{"compound": "GdSiBO5", "space_group": "P21/c", "method": "r²SCAN", "remark": "the magnetic order is undecided", "largest atomic moment [μB]": 6.87, "magnetisation [T]": 0.00, "lead of parallel spins over the best other order [meV per magnetic atom]": -1}
{"compound": "HgCaO2", "space_group": "R-3m", "method": "a learned potential, on a structure that the potential relaxed and DFT didn't", "volume by a learned potential, on a structure that it relaxed and DFT didn't [Å³ per atom]": 17.12, "formation energy by a learned potential, on a structure that it relaxed and DFT didn't [eV per atom]": -1.973, "energy above rivals by a learned potential, on a structure that it relaxed and DFT didn't [meV per atom]": -98}
{"compound": "SnNiGe2O7", "space_group": "P1", "method": "r2SCAN+U", "shear modulus [GPa]": 61, "Young's modulus [GPa]": 155}
{"compound": "BaLa2O4", "space_group": "Fd-3m", "method": "HSE", "computed band gap [eV]": 4.86}
{"compound": "HgCu2SiTe4", "space_group": "I-4", "system": "temperature: 600, bands: hse06, carriers: electrons, doping: 19", "method": "AMSET without the carriers' screening of phonons (r2SCAN's bands fitted to HSE06's, with spin-orbit coupling)", "share of polar phonons in the pure crystal's scattering of electrons at 600 K [%]": 85, "rate at which polar phonons scatter electrons in the pure crystal at 600 K [per ps]": 45.7, "Seebeck coefficient with 10¹⁹ electrons per cm³ at 600 K by AMSET [μV/K]": -276}
{"compound": "Ni2MgO3", "space_group": "Immm", "method": "r2SCAN+U", "magnetic moment [μB/atom]": 0.00}
{"compound": "Bi2Sn2Mg2YCa", "space_group": "P4mm", "method": "r²SCAN", "formation energy [eV/atom]": -0.54}
{"compound": "USr3O6", "space_group": "P21/c", "method": "r2SCAN+U", "density [g/cm³]": 6.13, "energy above competing phases [meV/atom]": 6}
{"compound": "CoVGe", "space_group": "Pnma", "method": "r²SCAN", "volume [Å³/atom]": 13.0}
{"compound": "AlInSb2", "space_group": "I-42d", "method": "r2SCAN+rVV10", "lowest optical vibration at Γ [cm⁻¹]": 48, "highest vibration at Γ, with the longitudinal shift [cm⁻¹]": 320, "polar coupling factor 1/ε∞ − 1/ε0": 0.0106}
{"compound": "Hf3CaB8", "space_group": "P6/mmm", "method": "r²SCAN", "density [g/cm³]": 8.80, "cohesive energy [eV/atom]": 6.78, "states at Fermi level [per eV per atom]": 0.178}
{"compound": "LuBO3", "space_group": "R-3c", "system": "temperature: 300", "method": "Boltzmann equation in PET-MAD, on a structure that the potential relaxed and DFT didn't", "mean lattice thermal conductivity at 300 K by the Boltzmann equation in a learned potential [W/(m K)]": 7.12, "lattice thermal conductivity in its best direction at 300 K by the Boltzmann equation in a learned potential [W/(m K)]": 7.88, "lattice thermal conductivity in its worst direction at 300 K by the Boltzmann equation in a learned potential [W/(m K)]": 6.75, "ratio of the best direction's lattice thermal conductivity to the worst's at 300 K by the Boltzmann equation in a learned potential": 1.17, "mean lattice thermal conductivity with one isotope of each element at 300 K by the Boltzmann equation in a learned potential [W/(m K)]": 7.19, "mean width of the phonons, as a share of their frequency, at 300 K by the Boltzmann equation in a learned potential [%]": 1.85}
{"compound": "TiWGe2Si2", "space_group": "F222", "method": "r²SCAN", "volume [Å³/atom]": 14.6}
{"compound": "Sn5In6", "space_group": "I4/mmm", "method": "r²SCAN", "root-mean-square Fermi velocity [10⁵ m/s]": 12.87, "plasma frequency along a [eV]": 9.31, "plasma frequency along b [eV]": 9.31, "plasma frequency along c [eV]": 7.05}
{"compound": "PtGaSi", "space_group": "Cmce", "method": "r²SCAN", "bulk modulus [GPa]": 152}
{"compound": "BiNdOS2", "space_group": "P4/nmm", "method": "HSE06+D3", "remark": "4f levels left out", "computed band gap [eV]": 1.11}